Computed values

We ran transition-state theory on rev-vdW-DF2//r2SCAN+rVV10 on the reaction O-P(NMe2)2* + H2O → O-P(NMe2)(OH)* + HNMe2 (co-reactant's ligand exchange; following O-H* + P(NMe2)3 → O-P(NMe2)2* + HNMe2; the grafted P is bonded to one O of the surface) on (101) face of α-cristobalite (SiO2) bearing 4.9 single silanols (≡Si–OH) per square nanometre (lateral cell size 1.63 nm²) (remark: r2SCAN+rVV10 missed its lab check on barriers; a higher saddle may lie on the way; a lower path may exist) and found that its log10 of the rate constant of crossing the barrier in s⁻¹ (from the adsorbed state, 300 °C) is 0.7 and its log10 of the rate constant of crossing the barrier in s⁻¹ (from the adsorbed state, 400 °C) is 2.6.